DFT results

HfO2(010) (Pbca) deposited on trigonal La2O3(01-11) by r²SCAN+rVV10 → work of separation 2.01 J m-2, d_min (film–substrate) 1.99 Å, interfacial dipole 1.96 eV
L12 ScRh3(111) deposited on hexagonal Ru(0001) by r²SCAN+rVV10 → work of separation 5.27 J m-2, d_min (film–substrate) 2.62 Å, work function difference (ScRh3 minus Ru) -0.78 eV
P42/mnm TaO2(110) on R-3m KPrS2(0001) by r²SCAN+rVV10 (remark: this method failed a lab check: work of separation) → work of separation 0.32 J m-2
cubic RuAl(110) deposited on rhombohedral Ba2NF(10-14) by r²SCAN+rVV10 (remark: this method failed a lab check: work of separation) → work of separation 1.57 J m-2
P-6m2 WN(10-12) on Pmmn Cu3Sn(001) by r²SCAN+rVV10 → work of separation 3.27 J m-2, d_min (film–substrate) 2.47 Å, work function difference (WN minus Cu3Sn) -0.19 eV
TiO2(100) (P42/mnm) deposited on orthorhombic LaOS(201) by r²SCAN+rVV10 → work of separation 1.02 J m-2, d_min (film–substrate) 1.78 Å, interfacial dipole 1.72 eV
P4/nmm Bi2OS2(001) on Fm-3m CsH(100) by r²SCAN+rVV10 → work of separation 0.30 J m-2, d_min (film–substrate) 2.22 Å, interfacial dipole 1.65 eV
rhombohedral GeTe(11-20) deposited on rock-salt NiO(100) by r²SCAN+rVV10 → work of separation 0.75 J m-2, d_min (film–substrate) 2.62 Å, interfacial dipole -0.01 eV